According to B2GP-PLYP-D3(BJ)//ωB97X-D3(BJ), the gas-phase electron-impact dissociative ionization e + Ir(SiH3)(CO)3 → Ir(SiH3)(CO)2⁺ + CO + 2e (remark: not checked against measurements) has a thermochemical threshold energy at 0 K of 9.94 eV. At the PBE0-D3(BJ)//ωB97X-D3(BJ) level, the gas-phase ion-pair formation e⁻ + CuCp(OH) → Cu(OH)⁻ + Cp⁺ + e⁻ (remark: not checked against measurements; the double hybrid and the other functionals disagree) shows a thermochemical threshold energy at 0 K of 9.42 eV. At the PBE0-D3(BJ)//ωB97X-D3(BJ) level, the reaction ScCl2(SH)(g) + e⁻ → ScCl(SH)⁺(g) + Cl(g) + 2e⁻ (remark: not checked against measurements) shows a thermochemical threshold energy at 0 K of 12.00 eV. According to r²SCAN-D4//ωB97X-D3(BJ), the gas-phase dissociative electron attachment e⁻ + TaEtCl → TaEt⁻ + Cl (remark: not checked against measurements; a ground state's spin is unsure) has a thermochemical threshold energy at 0 K of 4.76 eV. According to CCSD(T)//ωB97X-D3(BJ), the gas-phase dissociative ionization e⁻ + SiH3(NCO) → SiH2(NCO)⁺ + H + 2 e⁻ (remark: not checked against measurements) has a thermochemical threshold energy at 0 K of 11.49 eV. According to PBE0-D3(BJ)//ωB97X-D3(BJ), the electron-induced dipolar dissociation of gaseous MoH2F4 into F⁻ and rearranged MoH2F3⁺ (remark: not checked against measurements) has a thermochemical threshold energy at 0 K of 9.09 eV. At the r²SCAN-D4//ωB97X-D3(BJ) level, the gas-phase dissociative ionization e⁻ + RuCl3(NH2) → RuCl3 + NH2⁺ + 2 e⁻ (remark: not checked against measurements) shows a thermochemical threshold energy at 0 K of 13.47 eV. According to B2GP-PLYP-D3(BJ)//ωB97X-D3(BJ), the gas-phase dissociative ionization e⁻ + HMe-amd → CH3NHCNCH3 + CH3⁺ + 2 e⁻ (parent molecule: N,N'-dimethylacetamidine) (remark: this method's mean absolute error is over its lab check's limit) has a thermochemical threshold energy at 0 K of 13.45 eV. At the B2GP-PLYP-D3(BJ)//ωB97X-D3(BJ) level, the gas-phase dissociative electron attachment e⁻ + AlMe2(O2CH) → AlMe(O2CH) + CH3⁻ (remark: not checked against measurements) shows a thermochemical threshold energy at 0 K of 3.68 eV. At the PBE0-D3(BJ)//ωB97X-D3(BJ) level, the gas-phase ion-pair formation e⁻ + TiCl3(OtBu) → TiCl3⁻ + OtBu⁺ (rearranged) + e⁻ (remark: not checked against measurements) shows a thermochemical threshold energy at 0 K of 7.97 eV. According to PBE0-D3(BJ)//ωB97X-D3(BJ), the gas-phase dissociative ionization e⁻ + Ni(CO)(N2) → Ni(CO) + N2⁺ + 2 e⁻ (remark: not checked against measurements) has a thermochemical threshold energy at 0 K of 16.96 eV. At the ωB97M-V//ωB97X-D3(BJ) level, the gas-phase dissociative ionization e⁻ + Fe(C4H6)(CO) → Fe(CO)⁺ + 1,3-C4H6 + 2 e⁻ (ligand: butadiene) (remark: not checked against measurements; spin-contaminated) shows a thermochemical threshold energy at 0 K of 8.63 eV. At the B2GP-PLYP-D3(BJ)//ωB97X-D3(BJ) level, the gas-phase dissociative ionization e⁻ + ScH(NHMe)2 → ScH(NHMe) + NHMe⁺ (rearranged) + 2 e⁻ (remark: not checked against measurements) shows a thermochemical threshold energy at 0 K of 10.09 eV. According to ωB97M-V//ωB97X-D3(BJ), the gas-phase electron-impact dissociative ionization e + P(OH)2 → P(OH)⁺ + OH + 2e (remark: not checked against measurements) has a thermochemical threshold energy at 0 K of 12.42 eV. According to ωB97M-V//ωB97X-D3(BJ), the gas-phase dissociative electron attachment e⁻ + Ta(SH) → Ta⁻ + SH (remark: not checked against measurements; a ground state's spin is unsure; an atom's spin-orbit lowering may be too small) has a thermochemical threshold energy at 0 K of 3.41 eV. According to CCSD(T)//ωB97X-D3(BJ), the gas-phase dissociative electron attachment e⁻ + BH(NMe2)2 → B(NMe2)2⁻ + H (remark: not checked against measurements) has a thermochemical threshold energy at 0 K of 4.50 eV.